Computed values

adatom-reconstructed clean Si(111)-2×2, reaction GeH3SiH3(g) → GeH2SiH3* + H* (dissociative adsorption; GeH2SiH3 goes to the Si adatom and H to the Si rest atom) at an adatom and the nearest rest atom (bare Si and bare Si), 1.54 nm² surface cell | HSE06-D3(BJ)//r2SCAN+rVV10 (remark: r2SCAN+rVV10 missed its lab check on barriers) | activation barrier relative to the adsorbed state: 0.41 eV | transition state energy with respect to the isolated reactants: -0.13 eV | ΔE‡_rev: 2.24 eV | max(Ej − Ei) over all states i and later states j of the reaction path: 0.41 eV
thermal ALD of Mo5Si3 on Si-terminated Mo5Si3(110) from MoBr4, then Si3H8, doses: 10 Pa for 2 s then 100 Pa for 10 s, with 5 s purges | a mean-field microkinetic model on r2SCAN+rVV10//rev-vdW-DF2 (worse than guessing on published processes) (remark: this model missed its lab check; growth from the precursor alone may be false; some by-products' volatility is assumed; no growth of Mo5Si3; that may be false, as this functional puts deposition too far uphill) | net Mo growth per cycle at 100 °C: 0.00 atoms/nm² | net Si growth per cycle at 100 °C: 0.00 atoms/nm² | net Mo growth per cycle at 200 °C: 0.00 atoms/nm² | net Si growth per cycle at 200 °C: 0.00 atoms/nm² | net Mo growth per cycle at 300 °C: 0.00 atoms/nm² | net Si growth per cycle at 300 °C: 0.00 atoms/nm²
monoclinic ZrO₂ (P21/c) alloyed with Ge and Ce at 3.12% and 3.12% of the metal sites, respectively, cell and ions relaxed to zero stress, single Zr₃₀GeCeO₆₄ SQS cell | DFT (LDA) (remark: not checked against measurements) | min(apc, bpc, cpc): 5.095 Å | intermediate pseudocubic lattice parameter: 5.162 Å | longest pseudocubic lattice constant: 5.273 Å
N vacancy near the interface of SiO2 on Si3N4 (model 2), z = 2.2 Å into a-Si₃N₄ (z = 0 at interface 2), bonding neighbors: 3 Si | TASK (remark: one site in one model; the glass itself may hold the carrier; not converged with the cell's size; the same calculation in HSE06 missed its lab check) | defect level (+3/+1) above EV of a-Si₃N₄: 0.91 eV
gallium(III) arsenide, defect pair of Ga on the As site and an As vacancy, charge 0, spin 1/2, about C1 symmetry, nucleus: Ga with 3 As at 2.43 to 2.51 Å and 1 Ga at 2.48 Å, 2.48 Å from the atom with the most spin | r2SCAN on HSE06 geometries | Voronoi atomic spin population ρ: 0.127 electrons
the reaction Al(CH3)2(Cp)* → Al(CH3)2* + (Cp)* on Al/Rh-terminated RhAl(110) | r2SCAN+rVV10//rev-vdW-DF2 (remark: the same calculation in rev-vdW-DF2 missed its lab check; an adsorbate's ring lies on the surface, and has nearly left its metal; only an estimate, as no saddle converged) | Ea from the adsorbed reactant: 0.44 eV
a-HfO₂/a-InGaZn₄O₇ stack, Zn atom (bonded to 2 O at 1.95 to 1.97 Å and 1 Ga at 2.40 Å; 1.6 Å from the defect's centre; 0.6 Å into the amorphous InGaZn4O7 from the interface) at an O vacancy (charge 0; 2.0 Å into the amorphous InGaZn4O7 from the interface) in a stack | DFT-HSE06 (remark: one small model of the interface; includes a wider rearrangement of the stack; atoms move off their sites) | ground-state intrinsic atomic orbital charge q_IAO of Zn: 1.23 e
reaction Ni(cyclo[C(CHCH3)CHCHCHCH])(EtCp)* → Ni(EtCp)* + cyclo[C(CHCH3)CHCHCHCH]* on Al-terminated NiAl(100) | harmonic transition-state theory on RPBE//rev-vdW-DF2 (remark: a bond is so stretched that an adsorbate may be little more than its pieces) | log10(kf/s⁻¹) at 200 °C: 4.9 | log10(kf/s⁻¹) at 300 °C: 6.2 | log10(kf/s⁻¹) at 400 °C: 7.0